1. bare monoclinic ZrO2(-111), reaction Ti(NMe2)4 → Ti(NMe2)3* + NMe2* (dissociative adsorption), 1.33 nm² cell: r2SCAN+rVV10 final-state Ti–O bond length (new bond) 1.82 Å, final-state N–Zr bond length (new bond) 2.10 Å
2. bilayer of BiTeI (Te-Bi-I from the bottom) on BiTeI (I-Bi-Te from the bottom) in AcB CaB stacking, stacking sequence read from the bottom up, capital letters denote anions: optB86b-vdW (remark: not checked against measurements) potential step (top vacuum minus bottom vacuum) -49.9 mV, interlayer shear frequency ωS in the rigid-layer model 14.1 cm^-1, layer-breathing mode (LBM) frequency for rigid layers 22.7 cm^-1, mean on-site electrostatic potential of the top layer with respect to that of the bottom layer -47.4 mV
3. β-Ga2O3(010), hydroxylated, terminal OH 5.8 nm⁻², bridging OH 5.8 nm⁻², reaction O-H* + In(NMe2)3 → O-In(NMe2)2* + HNMe2 (first ligand exchange), 1.37 nm² slab cell: RPBE//r2SCAN+rVV10 (remark: not checked against measurements) energy of reaction between isolated reactants and isolated products -0.62 eV, E(separated products, best site found) − E(separated reactants) -1.09 eV, ΔE_rxn from the separated reactants to the adsorbed products, prior to desorption -0.24 eV, desorption energy of the gaseous product -0.39 eV
4. gaseous Cu(nacnac)(PF3), name: (N,N'-dimethyl-2,4-pentanediiminato)(trifluorophosphine)copper: B2GP-PLYP-D3(BJ)//ωB97X-D3(BJ) (remark: not checked against measurements; spin-contaminated) vertical ionization potential 7.07 eV, ionization energy (adiabatic) 6.92 eV
5. 4H-silicon carbide, fluorine in an interstitial position neighboring silicon on the carbon site (F_{i}–Si_{C}), 4H polytype, charge 0, spin 1/2, on the hexagonal site of C, about Cs symmetry, nucleus: F with 4 Si at 1.90 to 2.07 Å, part of the defect, 1.9 Å from the atom with the most spin: PBEsol on HSE06 geometries (remark: this charge is never the stable one) ∫(ρ↑ − ρ↓) dV over the atom's Voronoi cell 0.068 electrons
6. the first transition state in the aqueous cleavage of the Ti-N bond of Ti(OOH)(OH)2-NHTi(OH)3 (a cluster model of titanium nitride in peroxide) by H3PO4, 3 further explicit waters, etchant at 1 mol/L, a path on which the metal first binds the new group; at this point: Ti-O forms: B3LYP-D4/C-PCM magnitude of the imaginary vibrational frequency 157 cm^-1, bond-forming Ti–O distance 2.421 Å, ∠(forming bond, bond to LG) 80 °
7. BH2Cl(ads) → BH2(ads) + Cl(ads) on the Rh(100) surface: harmonic transition-state theory on r2SCAN+rVV10//rev-vdW-DF2 (remark: the same calculation in rev-vdW-DF2 missed its lab check on barriers) log10 of the rate constant of the forward reaction in s⁻¹ at 200 °C 12.8, log10 of the rate constant of the forward reaction in s⁻¹ at 300 °C 12.8, log10 of the rate constant of the forward reaction in s⁻¹ at 400 °C 12.8, 300 °C reverse rate constant per site at unit coverages, log10(k/s⁻¹) -1.7, log10 of the reaction probability per incident gas molecule at 300 °C 0.0
8. gas-phase OA reaction Rh(hfac)(CO)2 + CH3OH ⟶ RhH(CH3O)(hfac)(CO)2, hfac: hexafluoroacetylacetonate: ωB97X-D3(BJ) (remark: a species has a lower, rearranged form) O–H distance in the product (broken bond) 2.54 Å, residual O···H Mayer bond order in the product after cleavage of that bond 0.00, newly formed Rh–O bond distance in the product 1.96 Å, Mayer's bond order for the new rhodium-oxygen bond in the reaction product 0.78, newly formed Rh–H bond distance in the product 1.53 Å, Mayer's bond order for the new rhodium-hydrogen bond in the reaction product 0.91
9. one F atom replacing one O atom in amorphous In-Ga-Zn oxide (In:Ga:Zn atomic ratio 1:3:6), mean value over the sites: DFT-r2SCAN (remark: a learned potential made the glass; not checked against measurements; a lower hop is often missed; one hop doesn't show how mobile it is) minimum F jump barrier, charge state +1 1.32 eV
10. M-phase (P21/c) HfO2 (-111) film with 6 layers of metal ions and vacuum on both sides, 2 H2O on each face, 2 Gd_Hf + 1 V_O per 44 Å² cell, dopants mid-film: LDA on r2SCAN+rVV10 geometries (remark: not checked against measurements) dissolution energy of bixbyite Gd2O3 with displaced host cations forming monoclinic HfO2 0.691 eV per Gd
11. reaction Ir(CH2CHCH2)2* + O* → Ir(CH2CHCH2)(CH2CCH2)* + OH* on the Ir(111) surface: harmonic transition-state theory on rev-vdW-DF2 (remark: this method missed its lab check on barriers) 200 °C forward rate constant per site at unit coverages, log10(k/s⁻¹) 1.9, 300 °C forward rate constant per site at unit coverages, log10(k/s⁻¹) 3.8, 400 °C forward rate constant per site at unit coverages, log10(k/s⁻¹) 5.2, 300 °C reverse rate constant per site at unit coverages, log10(k/s⁻¹) 3.5
12. association complex formed by Zr(CH3)3Cl and Al(CH3)3 in the gas phase before they exchange ligands to yield Zr(CH3)4 and Al(CH3)2Cl, spin singlet: ωB97X-D3(BJ) zirconium–chlorine distance for the bond that the reaction cleaves 2.37 Å, MBO(Zr–Cl) for the bond broken during the reaction 1.10, aluminum–carbon distance for the bond that the reaction cleaves 2.06 Å, MBO(Al–C) for the bond broken during the reaction 0.72, Zr–C distance (bond formed in the reaction) 2.53 Å, Zr-C Mayer bond order (bond formed by the reaction) 0.43